Calculated properties

When tetragonal Ti<sub>2</sub>MoNi<sub>9</sub> in P4/mmm is calculated with r2SCAN, the Ti 3d PDOS at E<sub>F</sub> (states/eV/Ti atom) is 0.55, the Mo 4d PDOS at E<sub>F</sub> (states/eV/Mo atom) is 2.44 and the Ni 3d PDOS at E<sub>F</sub> (states/eV/Ni atom) is 0.36. We ran r2SCAN on tetragonal SrMg<sub>2</sub>Zn<sub>4</sub> in I4/mmm and found that its Sr 4d PDOS at E<sub>F</sub> (states/eV/Sr atom) is 0.37 and its Zn 3d PDOS at E<sub>F</sub> (states/eV/Zn atom) is 0.003. When DyCd3 in Cmcm is calculated with r2SCAN, the Dy 5d PDOS at E<sub>F</sub> (states/eV/Dy atom) is 1.04 and the Cd 4d PDOS at E<sub>F</sub> (states/eV/Cd atom) is 0.010. When tetragonal Rh<sub>3</sub>ZnGa<sub>2</sub> in P4/mmm is calculated with r2SCAN, the Rh 4d PDOS at E<sub>F</sub> (states/eV/Rh atom) is 0.32, the Zn 3d PDOS at E<sub>F</sub> (states/eV/Zn atom) is 0.010, the Ga 4s PDOS at E<sub>F</sub> (states/eV/Ga atom) is 0.012 and the Ga 4p PDOS at E<sub>F</sub> (states/eV/Ga atom) is 0.083. We ran r2SCAN on CoIr3 in Pmm2 and found that its Co 3d PDOS at E<sub>F</sub> (states/eV/Co atom) is 1.07 and its Ir 5d PDOS at E<sub>F</sub> (states/eV/Ir atom) is 0.62. When orthorhombic ScAuGa in Pnma is calculated with r2SCAN, the Sc 3d PDOS at E<sub>F</sub> (states/eV/Sc atom) is 0.65, the Au 5d PDOS at E<sub>F</sub> (states/eV/Au atom) is 0.074, the Ga 4s PDOS at E<sub>F</sub> (states/eV/Ga atom) is 0.013 and the Ga 4p PDOS at E<sub>F</sub> (states/eV/Ga atom) is 0.30. When orthorhombic Ag<sub>5</sub>Sb in Cmmm is calculated with r2SCAN, the Ag 4d PDOS at E<sub>F</sub> (states/eV/Ag atom) is 0.047, the Sb 5s PDOS at E<sub>F</sub> (states/eV/Sb atom) is 0.036 and the Sb 5p PDOS at E<sub>F</sub> (states/eV/Sb atom) is 0.62. We ran r2SCAN on tetragonal Ti<sub>2</sub>TaRu in P4/mmm and found that its Ti 3d PDOS at E<sub>F</sub> (states/eV/Ti atom) is 0.99, its Ta 5d PDOS at E<sub>F</sub> (states/eV/Ta atom) is 0.73 and its Ru 4d PDOS at E<sub>F</sub> (states/eV/Ru atom) is 0.23.